| formula | case | theory | remark | net spin on all the Hf atoms [electrons] | net spin on all the O atoms [electrons] | net spin on all the Ta atoms [electrons] |
|---|---|---|---|---|---|---|
| m-hafnium dioxide | Ta interstitial defect, charge -2, spin 1/2, about C1 symmetry | DD-PBE0 on HSE06 geometries | this charge is never the stable one | 0.20 | 0.31 | 0.49 |